Simulation summary

Compound, Space group, System, Method, Remark, Result, observed
defect chalcopyrite MnGa₂Se₄, -, "Ag_Mn, site fraction 1/5", vdW-DF-cx, doubtful: it includes the strain energy of another functional's geometry, substitution energy 0.98 eV, -
hexagonal VSi₂(112̄0) slab, -, film thickness 7.5 Å, r2SCAN, -, surface energy 2.31 J/m2, -
Y₆Rh₅Ga, Immm, -, vdW-DF-C09, -, calculated band gap 0.00 eV, -
α-Si₃N₄, -, -, vdW-DF, doubtful: it includes the strain energy of another functional's geometry, energy of formation -1.13 eV/atom, formation enthalpy -828.9 kJ/mol (α)